DFT results

compound, symmetry, method, remark, energy of mixing from Co2CuAl and Co2AgAl in the I4/mmm structure [meV/atom], Poisson's ratio (Hill average), longitudinal speed of sound in a polycrystal [km/s], transverse speed of sound in a polycrystal [km/s], elastic Debye temperature [K]
Co4CuAgAl2, Cmmm, DFT-PBEsol, doubtful: it relaxed to a cell whose proportions differ from the given one's by over 8%, 5.702, 0.347, 5.543, 2.681, 392.1